Computed values

[r²SCAN] crystalline Ir on amorphous HfSiO4 with 7 O/nm² between them (remark: a learned potential made the glass): work function of the parted electrode = 6.261 eV, unrelaxed work of separation = 0.803 J/m²
[r²SCAN] a-HfO2–largely disordered Ba3W interface, with 4.5 interfacial O atoms per nm² (remark: a learned potential made the glass): work function of the parted electrode = 2.629 eV
[r²SCAN] a-HfO2–crystalline IrNi interface, with 2 interfacial O atoms per nm² (remark: a learned potential made the glass): work function of the parted electrode = 5.729 eV, unrelaxed work of separation = 1.773 J/m²
[r²SCAN] a-HfSiO4–crystalline Zr3Nb interface, with 7 interfacial O atoms per nm² (remark: a learned potential made the glass): work function of the parted electrode = 3.586 eV, unrelaxed work of separation = 1.716 J/m²
[r²SCAN] crystalline MgMo on amorphous Al2O3 with 2 O/nm² between them (remark: a learned potential made the glass): work function of the parted electrode = 3.768 eV, unrelaxed work of separation = 2.617 J/m²
[r²SCAN] a-HfO2–Ir3Ru interface (remark: a learned potential made the glass): work function of the parted electrode = 4.852 eV, unrelaxed work of separation = 2.032 J/m²
[r²SCAN] a-HfSiO4–crystalline Ta3HfN4 interface, with 2 interfacial O atoms per nm² (remark: a learned potential made the glass): work function of the parted electrode = 5.492 eV, unrelaxed work of separation = 1.558 J/m²
[r²SCAN] crystalline W3Ta on amorphous Al2O3 (remark: a learned potential made the glass): work function of the parted electrode = 4.790 eV, unrelaxed work of separation = 2.699 J/m²